First-principles data

When chalcopyrite-type NaPN₂ is calculated with DFT (PBEsol), the ε(0) is 9.8.
When CoRh₂Pd (I-4m2, no. 119) is calculated with rMS-RPBEl, the electronic DOS in a window of about ±0.2 eV centered on the Fermi energy is 1.541 states/eV per atom, the ⟨v_F⟩ is 2.462 10⁵ m/s, the spin polarization near the Fermi level is -27.74 % and the largest atomic spin magnetic moment is 2.165 μ_B.
We ran SG4 on RbLi2YCl6 (R-3) (at 2 GPa) (remark: without LO-TO splitting) and found that its maximum zone-center phonon frequency (no LO-TO splitting) is 344 cm^-1.
When HfAgZn₄ (P4/mmm, no. 123) is calculated with PET-MAD-S 1.6 (machine-learned potential), the compression modulus is 96 GPa.